DFT results

Q: What does r2SCAN+rVV10 give for the band of the antisymmetric Ge-Si stretch of Si bonded to two Cl and two Ge (mixed with the skeletal bend at Si bonded to two Cl and two Ge; one mode per cell) at the reacting site after the step SiCl2(g) → SiCl2* (at neighbouring atoms of two dimers in one row (bare Ge and bare Ge)) on Si(001)-2×1 surface without adsorbates (2.4 nm² per periodic cell) (remark: the product may have lower forms)?
A: The harmonic wavenumber is 329 cm-1.

Task: estimate the rev-vdW-DF2 result for an ordered monolayer of the thiol C6H6S (R-SH → RS* + H*, R = phenyl, H* on a surface anion) on unmodified MgO (100) surface (packing density 4.55 molecules/nm², 2 per supercell) (remark: not checked against measurements; protons moved, so the layer isn't quite the equation's product).
Answer: reaction energy per molecule (from the uncoated surface and the gas, negative if favourable) -0.85 eV and reaction energy per area (from the uncoated surface and the gas, negative if favourable) -3.9 eV/nm²

Q: What does optB88-vdW//rev-vdW-DF2 give for the reaction Al(N(CH3)2)F2* → Al(N(CH3)2)F* + F* on Al-terminated D023-ZrAl3(110) (remark: this method puts whole depositions too far uphill)?
A: The reaction energy (each species adsorbed separately) is 0.30 eV.

Task: estimate the r2SCAN result for an In atom (bonded to 5 O; to 6 O without the defect; 2.37 Å from the defect) at an O vacancy (charge 0; the missing O was bonded to 2 In and 2 Ga; nearest metals Ga at 1.7 Å, Ga at 1.8 Å, In at 2.0 Å, In at 2.4 Å and In at 3.5 Å) in a-InGaZnO (In:Ga:Zn = 3:2:1) (remark: such values missed their lab check, which had only other elements; a learned potential made the glass; includes a lasting rearrangement of the glass).
Answer: quadrupole coupling C_Q of ¹¹⁵In -175 MHz and field-gradient asymmetry η 0.56

Task: estimate the RPBE-D3(0) on r2SCAN+rVV10 geometries result for a lone NO molecule on substrate-free graphene with a C6 ring vacancy whose 6 perimeter carbon sites are occupied by oxygen (in its physisorption well on the way out).
Answer: net spin moment 1 μB

Task: estimate the PBEsol result for the band of the Si-O stretch of OH bonded to Hf and Si (one mode per cell) at the reacting site after the step O-HfCl3* + MeOH → O-HfCl2(OMe)* + HCl (earlier: HfCl4 binds at O-H and loses Cl as HCl) on OH-terminated α-cristobalite SiO2(101) with 4.9 single Si-OH groups per nm² (1.6 nm² per periodic cell) (remark: the product may have lower forms).
Answer: mean length of the stretching bonds 1.680 Å

Q: What does r2SCAN give for an In atom (bonded to 5 O; 3.52 Å from the defect) at an O vacancy (charge +2; the missing O was bonded to 2 In and 2 Zn; nearest metals Zn at 2.1 Å, In at 2.4 Å, Zn at 2.5 Å, In at 2.7 Å and In at 3.2 Å) in amorphous In-Zn oxide (In:Zn = 2:1) (remark: not checked against measurements; a learned potential made the glass; without the cell's charged background, about 0.2 eV higher per unit of positive charge; with the core hole its sign may differ)?
A: The initial-state In 1s binding-energy shift (relative to its element's mean in the defect-free film) is 0.06 eV and the initial-state In 1s binding-energy shift (relative to the same atom without the defect) is 0.08 eV.

Task: estimate the rev-vdW-DF2 result for Ti_5 on clean GaN(10-10) (most stable cluster geometry obtained, surface reaction not included) (remark: the same calculation in r2SCAN+rVV10 missed its lab check; the intact adatom is only metastable; rests on an intact structure that is metastable against reacting with the surface).
Answer: binding energy per atom against isolated adatoms (positive if bound) -0.08 eV and energy to detach one atom as an isolated adatom -0.39 eV

Task: estimate the rev-vdW-DF2 result for an atomic H adsorbate on the Al termination of RuAl(100) after preadsorption of PF3 to a surface density of 1.9 per nm² (slab cell with a surface area of 1.07 nm²) (remark: this method missed its lab check on clean surfaces).
Answer: formation energy (against H2(g)) -0.31 eV and change in adsorption energy from the clean surface (positive if weaker) -0.12 eV

Task: estimate the r2SCAN with HSE06 band edges result for B_Mg in MgZn7Se8 (space group F-43m, no. 216) (atomically ordered alloy, growth limit most favourable to defect formation, boron and magnesium chemical potentials of -0.17 and -2.64 eV, respectively, measured from the elements) (remark: not checked against measurements).
Answer: formation energy with Fermi level at valence band top (charge +1) -0.20 eV, formation energy with Fermi level at valence band top (charge -1) 5.02 eV and formation energy with Fermi level in mid gap 1.04 eV

Task: estimate the harmonic transition-state theory on rev-vdW-DF2 result for the reaction Hf(N(CH3)2)3(NH2)(Cp)* + H* → Hf(N(CH3)2)2(NH2)(Cp)* + HN(CH3)2* on Hf/N-terminated HfN(100) (remark: this method missed its lab check on barriers; a much lower path may exist).
Answer: log10 of the forward rate constant in s⁻¹ (200 °C, per site at unit coverages) -6.0, log10 of the forward rate constant in s⁻¹ (300 °C, per site at unit coverages) -2.6, log10 of the forward rate constant in s⁻¹ (400 °C, per site at unit coverages) -0.3 and log10 of the backward rate constant in s⁻¹ (300 °C, per site at unit coverages) -2.6

Q: What does rev-vdW-DF2 give for atomic H adsorbed on Ru(0001) precovered with 11.8 H per nm² (1.02 nm² cell)?
A: The shortest bond from adsorbate H to surface Ru is 1.87 Å.

Task: estimate the HSE06 result for V_O-Ba_Hf in m-HfO2 (charge +1, spin 1/2, on the O site with 3 Hf at a mean 2.08 Å, about C1 symmetry, nucleus: O with 3 Hf at 2.05 to 2.18 Å and 1 O at 2.31 Å, 2.31 Å from the atom with the most spin) (remark: this charge is never the stable one).
Answer: isotropic ¹⁷O hyperfine coupling a -40.3 MHz, axial ¹⁷O hyperfine coupling b (A∥ = a + 2b) -38.4 MHz, quadrupole coupling eQVzz/h of ¹⁷O -3.25 MHz, field-gradient asymmetry η 0.39, net spin on the atom (in its Voronoi cell) 0.231 electrons and net s spin on the atom (in its PAW sphere) 0.007 electrons

Task: estimate the rev-vdW-DF2 result for an ordered monolayer of the phosphonic acid C7H9O3P (R-PO(OH)2 → RPO3H* + ½ H2, R = benzyl) on bare Ir(111) (5.24 molecules per nm², 2 per cell) (remark: this kind of calculation missed its lab check; such changes were mostly too negative).
Answer: change in work function on coating -2.31 eV

Q: What does r2SCAN give for Fe_Si in beta-Si3N4 (most stable geometry for each charge state) (remark: the supercell may bias an open shell's anisotropy; not checked against measurements)?
A: The slope of the formation energy with tensile biaxial strain in the (001) plane (charge -1, Fermi level at the valence band top) is -167 meV/%, the slope of the formation energy with tensile strain under uniaxial stress along [100] (charge -1, Fermi level at the valence band top, minimum over orientations) is -72 meV/% and the slope of the formation energy with tensile strain under uniaxial stress along [100] (charge -1, Fermi level at the valence band top, maximum over orientations) is -20 meV/%.

Q: What does optB88-vdW//rev-vdW-DF2 give for the reaction SiH4* → SiH3* + H* on Ni/Si-terminated NiSi(111) precovered with 1.9 Me-amd per nm² (1.54 nm² cell, Me-amd: N,N'-dimethylacetamidinate) (remark: the same calculation in rev-vdW-DF2 missed its lab check on clean surfaces' barriers; the search may have missed a lower arrangement of the layer)?
A: The energy of the transition state relative to the gas-phase reactant is 0.17 eV.

Q: What does r2SCAN give for an O atom (bonded to 2 Ga and 1 Zn; 3.14 Å from the defect) at interstitial H (charge +1; as a hydroxyl; nearest metals Ga at 2.4 Å, Ga at 2.5 Å, Zn at 2.8 Å, In at 3.4 Å and Zn at 3.5 Å) in amorphous In-Ga-Zn oxide (In:Ga:Zn = 1:3:6) (remark: such values missed their lab check; a learned potential made the glass)?
A: The quadrupole coupling C_Q of ¹⁷O is 4.70 MHz and the field-gradient asymmetry η is 0.64.

Q: What does LC-ωPBE-D3(BJ)/SMD//B3LYP-D4 with no outer waters give for the aqueous conversion of [Y(C6H6O7)(H2O)5]⁺ (square antiprismatic, singlet, ligand bound by 1 alcohol OH and 2 carboxyl O, protonated at carboxyl O and coordinated alcohol O) to [Y(C6H6O7)(H2O)4]⁺ (capped trigonal prismatic, singlet, ligand bound by 1 alcohol OH and 2 carboxyl O, protonated at carboxyl O and coordinated alcohol O) (balanced by liquid water; ligand, in any protonation state: citrate) (remark: not checked against measurements)?
A: The standard Gibbs energy change at 25 °C is 7.0 kJ/mol.

Q: What does RPBE give for a single adatom of Ti at a step of type A (square microfacet) on Pt(111) (remark: the same calculation in r2SCAN+rVV10 missed its lab check on metal adatoms)?
A: The adsorption energy at the step's foot, from the free atom (negative if bound) is -7.253 eV.

Task: estimate the r2SCAN result for a Ga atom (bonded to 5 O; 3.75 Å from the defect) at an O vacancy (charge 0; the missing O was bonded to 4 Zn; nearest metals Zn at 1.4 Å, Zn at 1.4 Å, Zn at 1.7 Å, Zn at 3.1 Å and Zn at 3.4 Å) in a-Ga-Zn-O (cation ratio Ga:Zn = 1:2) (remark: such values missed their lab check; a learned potential made the glass).
Answer: quadrupole coupling C_Q of ⁷¹Ga 21.6 MHz and field-gradient asymmetry η 0.53

Q: What does transition-state theory on r2SCAN+rVV10 give for an Al monomer on Ag(100) (remark: this method missed its lab check on barriers; the prefactor is assumed, and may be tenfold off)?
A: The rate per path of exchange with a surface atom (25 °C) is 170000 s⁻¹, the rate per path of exchange with a surface atom (100 °C) is 5.7e+06 s⁻¹, the rate per path of exchange with a surface atom (250 °C) is 3.1e+08 s⁻¹ and the rate per path of exchange with a surface atom (400 °C) is 2.8e+09 s⁻¹.

Task: estimate the r2SCAN+rVV10 result for yttrium-doped AlN, hexagonal BN-like polymorph with planarity enforced, 8.33% cation-site doping (on a wurtzite-phase (0001) template at +3% epitaxial strain, single quasirandom Al44Y4N48 supercell) (remark: not checked against measurements).
Answer: energy relative to the wurtzite film 207.9 meV per formula unit

Q: What does r2SCAN molecular dynamics give for a primary Si recoil in SiC (space group P63mc, no. 186) (4H polytype, PKA on one of the inequivalent sites, coordinated by 4 C, 192-atom supercell at 0 K, recoil direction about 3° from [000-1] and 68° from the direction to a bonded neighbor, impact parameter 0.2 Å with the C atom 3.1 Å ahead)?
A: The greatest kinetic energy of any other atom (after a recoil of 35.7 eV) is 10.1 eV, the greatest kinetic energy of any other atom (after a recoil of 39.1 eV) is 11.9 eV, the greatest kinetic energy of any other atom (after a recoil of 42.8 eV) is 13.6 eV, the greatest kinetic energy of any other atom (after a recoil of 51.4 eV) is 18.3 eV, the greatest kinetic energy of any other atom (after a recoil of 61.6 eV) is 24.3 eV and the greatest kinetic energy of any other atom (after a recoil of 74 eV) is 31.9 eV.

Q: What does r2SCAN+rVV10 give for Ru_Cu at the θ-CuAl2(001) (Al-terminated)/bilayer-graphene coincidence interface (a single solute atom per 1.08 nm², 3:20 in-plane cell ratio, misoriented by 15°, graphene strained 3.5%/-0.4%) (remark: not checked against measurements; an idealized interface, with no sites tried inside the graphene)?
A: The segregation energy from a substitutional site in bulk CuAl2 (negative if bound) (most stable site) is -0.21 eV.